r²SCAN+rVV10//rev-vdW-DF2 predicts that the reaction Cu(hfac)2* → Cu(CF3C(O)CC(CF3)O)(hfac)* + H* on Al-terminated θ-CuAl2(001) precovered with 21.9 Cu per nm² (1.83 nm² cell, hfac: hexafluoroacetylacetonate) (remark: the same calculation in rev-vdW-DF2 missed its lab check on clean surfaces' barriers; the surface itself rearranges; counts from the reactant's rearranged layer; the layer is metastable) has an E$_{TS}$ − E(gas-phase reactant) of -2.48 eV.
r²SCAN+rVV10//rev-vdW-DF2 predicts that the reaction Ru(cymene)(tmm)* → Ru(cyclo[C(C(CH3)2)CHCHC(CH3)CHCH])(tmm)* + H* on Ru(0001) precovered with 5.0 H per nm² (1.59 nm² cell, cymene: p-cymene, tmm: trimethylenemethane) (remark: the same calculation in rev-vdW-DF2 missed its lab check on clean surfaces' barriers; the search may have missed a lower arrangement of the layer; any barrier to entering the layer is left out) has an E$_{TS}$ − E(gas-phase reactant) of -1.95 eV.
rev-vdW-DF2 predicts that the bond scission of adsorbed AlHI$_{2}$ that gives AlHI* and I* on molybdenum (110) (remark: this method missed its lab check) has an E$_{TS}$ − E(gas-phase reactant) of -4.02 eV.
RPBE//rev-vdW-DF2 predicts that the reaction Zn(C2H5)(hfac)* → Zn(hfac)* + C2H5* on Rh(111) (hfac: hexafluoroacetylacetonate) has an E$_{TS}$ − E(gas-phase reactant) of 0.26 eV.
optB88-vdW//rev-vdW-DF2 gives the reaction Ir(MeCp)(cod)* → Ir(cyclo[CCH2CH2CHCHCH2CH2CH])(MeCp)* + H* on Ir(111) precovered with 1.2 (MeCp) per nm² (1.61 nm² cell, cod: 1,5-cyclooctadiene) (remark: the same calculation in rev-vdW-DF2 missed its lab check on clean surfaces' barriers; the barrier may be too high, as the path starts above the reactants' lowest state; any barrier to entering the layer is left out) an E$_{TS}$ − E(gas-phase reactant) of -0.33 eV.